crystal, symmetry, functional, result
Ba3Sb2S7, C2/c, r2SCAN+rVV10, energy above hull 0.0 meV/atom; cohesive energy 4.28 eV/atom; density 4.21 g/cm³; formation energy with spin-orbit coupling -1.461 eV/atom
CuMnGaTe4, P4122, r2SCAN+rVV10, nearest neighbours (Cu–Te) 2.54 Å; nearest neighbours (Mn–Te) 2.71 Å; nearest neighbours (Ga–Te) 2.78 Å
ZrNb2Ge2, P4/mbm, DFT-r2SCAN, "electrons per atom (filled shells, Ge 4p) 2.8; band centre from the Fermi level (filled shells, Ge 4p) -3.87 eV"
Sc4ZnIn3, P4/mmm, DFT-r2SCAN, "electrons per atom (filled shells, Sc 3d) 2.0; band centre from the Fermi level (filled shells, Sc 3d) -1.58 eV; electrons per atom (filled shells, Zn 3d) 9.9; band centre from the Fermi level (filled shells, Zn 3d) -7.45 eV; electrons per atom (filled shells, In 5s) 1.2; band centre from the Fermi level (filled shells, In 5s) -6.00 eV"
Rb2LiSn4, P-1, DFT-r2SCAN, nearest neighbours (Li–Sn) 2.90 Å; nearest neighbours (Rb–Sn) 3.58 Å
Ni3(PO4)(P2O7), P21/c, r2SCAN+U, magnetic moment 0.00 μB/atom
Sc3NbCo8, R3m, DFT-r2SCAN, magnetic moment 0.69 μB/atom
TiP2S6, Fdd2, DFT-r2SCAN, elastic constant (C44) 13.9 GPa; elastic constant (C55) 1.8 GPa; elastic constant (C66) 10.2 GPa